DFT results

PbSe, 2D sheet by DFT-PBE => lattice constant a 4.071 Å, mean distance to the nearest neighbour 2.816 Å, height between the outermost atoms 1.550 Å, mean distance from Se to its 3 nearest neighbours 2.816 Å